First-principles data

PBEsol gives the (1 1 0) cubic BeCu surface (Pm-3m) (thickness t = 9.4 Å) a density of states N(E) averaged over approximately E_F ± 0.2 eV of 0.265 states/eV per atom.
optB88-vdW gives Sc at the Hf position (ScHf) (6-fold site) in orthorhombic Hf5IrGa2 (Fmmm) (1 in every 20 substituted) (remark: doubtful: it includes the strain energy of another functional's geometry) an energy of substitution of -0.10 eV.
r2SCAN+SOC predicts that Bi substituting for Sb in MgCuSb (Cmc21) (1 in 8) has a density of states N(E) averaged over approximately E_F ± 0.4 eV of 0.126 states/eV per atom.
PBEsol predicts that O at the N position (ON) (site 2 of 2) in zeta-Ti4N3 (1 in every 12 substituted) (remark: doubtful: the average over energy may be far from the value at the Fermi level itself, and can even change the other way) has a density of states N(E) averaged over approximately E_F ± 0.4 eV of 0.487 states/eV per atom.
HSEsol gives monoclinic Sr4Ni4Sn2Si3Ge3 (Cm) (remark: doubtful: it includes the strain energy of another functional's geometry) a mixing energy relative to Sr2Ni2SnSi3 and Sr2Ni2SnGe3 in the Cm structure of -1.544 meV/atom.
LDA gives a neutral Ti antisite on the Au site (TiAu) (next to 2 Au, 2 Ti and 8 Zn) in orthorhombic TiAu2Zn2 (Cmcm) (vs. pure elements, 30 atoms/cell) (remark: doubtful: it includes the strain energy of another functional's geometry) a formation enthalpy of 0.85 eV.
r2SCAN predicts that Cu at the Co position (CuCo) (site 1 of 2) in G-phase Ti6Co7Al16 (1 in every 7 substituted) has a density of states N(E) averaged over approximately E_F ± 0.4 eV of 0.602 states/eV per atom.
HSE12 predicts that In at the Si position (InSi) in B2 ruthenium monosilicide (1 in every 16 substituted) has a density of states N(E) averaged over approximately E_F ± 0.4 eV of 0.094 states/eV per atom.
PBEsol gives InAlGa6Sb8 (Fmm2) (far pair) a pair interaction energy E_int (negative values indicate attraction) of -0.009 eV.
HSE06 predicts that the (11-20) rhombohedral MgZn3Se3Te surface (R3m) (thickness t = 10.3 Å) has a surface energy σ of 0.33 J/m2.
r2SCAN+D3(BJ) gives a neutral Mg-on-Ag antisite in CsMgAgS2 (Cmme) (30-atom cell) a total spin magnetic moment of the cell of 1 μ_B and a highest spin moment of any atom of 0.146 μ_B.
LDA predicts that a neutral Sn vacancy (VSn) (site 1 of 6) in monoclinic Sn3Ge2 (Cm) (30-atom supercell) has a density of states N(E) averaged over approximately E_F ± 0.4 eV of 0.284 states/eV per atom.
HSE06 predicts that the (1 0 0) tetragonal AgCd2GaSe4 surface (I-42m) (thickness t = 9.0 Å) has an E_vac − E_VBM of 6.39 eV.
PBEsol gives the (1 1 0) FeB-type titanium monoboride surface (thickness t = 4.1 Å) a WF of 3.99 eV.
PBEsol gives monoclinic TiV5 (P2/m) a lattice parameter along the a axis of 4.315 Å, a cell parameter along the b axis of 2.986 Å, a c-axis lattice parameter of 6.648 Å, a calculated density of 6.199 g/cc, a ⟨d_NN⟩ of 2.515 Å and a mean nearest-neighbour (NN) distance of titanium for a coordination number of 14 of 2.800 Å.
r2SCAN+SOC predicts that the (1 1 0) tetragonal SrLa2 surface (I4/mmm) (thickness t = 7.9 Å) has a density of states N(E) averaged over approximately E_F ± 0.2 eV of 1.460 states/eV per atom.
BEEF-vdW predicts that the (0 0 1) monoclinic nickel metasilicate surface (C2/c) (thickness t = 7.3 Å) has a highest spin moment of any atom of 1.610 μ_B.
HSE06 gives the (0 1 0) orthorhombic ScSbTe surface (Pnma) (thickness t = 8.1 Å) an E_vac − E_VBM of 4.87 eV.
HSE03 gives the (1 1 0) tetragonal CaZrIr2 surface (P4/mmm) (thickness t = 11.4 Å) a calculated VBM–CBM gap of 0.00 eV.
r2SCAN predicts that the (100) surface of UCuSb2 (P4/nmm) (8.6 Å film) has a WF of 4.08 eV.
vdW-DF-cx gives W substituting for Ta in SrTa3O6 (R3m) (1 in 15) (remark: doubtful: it includes the strain energy of another functional's geometry) an energy of substitution of 2.13 eV.
MEAM (force field) gives Mn3Fe2Co (Cmm2) (remark: without LO-TO splitting) a top zone-centre optical mode of 261 cm^-1.
r2SCAN predicts that orthorhombic Ti4Nb4Mo7Pb (Immm) (two solute atoms near each other) has a density of states N(E) averaged over approximately E_F ± 0.4 eV of 0.941 states/eV per atom.
r2SCAN+D3(BJ) gives tetragonal BaGaAlS4 (P4/nbm) (remark: doubtful: it includes the strain energy of another functional's geometry) a formation enthalpy of -1.63 eV atom⁻¹.
rVV10 predicts that monoclinic AgCuS6 (C2/m) (remark: without LO-TO splitting) has a top zone-centre optical mode of 467 cm^-1.
PBEsol gives the (1 1 0) monoclinic Ag2In3 surface (C2/m) (thickness t = 9.0 Å) a WF of 4.06 eV.
r2SCAN gives Pb at the In position (PbIn) in tetragonal ZnInAlTe4 (I-4) (1 in every 8 substituted) an energy of substitution of 1.13 eV.
PBEsol predicts that Bi substituting for Ca in CaLaCuSSe2 (Cmcm) (1 in 6) has an energy of substitution of 4.40 eV.
HSE06 predicts that a neutral As antisite on the Sb site (AsSb) (site 3 of 5) in rhombohedral In2Al6As3Sb5 (R3m) (48-atom supercell) has a calculated widest band gap in the vicinity of the Fermi level of 0.437 eV and a calculated electronic gap between occupied and empty levels of 0.437 eV.
HISS+SOC predicts that the (100) surface of NaSr3Sb2H (Immm) (11.8 Å film) has a WF of 3.29 eV.
PBEsol predicts that a neutral Se-on-Te antisite (site 4 of 4) in MgZn5Se2Te4 (P3m1) (36-atom cell, from the pure elements) has a formation enthalpy of -0.48 eV.
SevenNet-0 (machine-learned potential) gives a neutral Sc antisite on the Mg site (ScMg) in tetragonal Mg2Y3Sc (P4/mmm) (vs. pure elements, 54 atoms/cell) a formation enthalpy of 0.37 eV.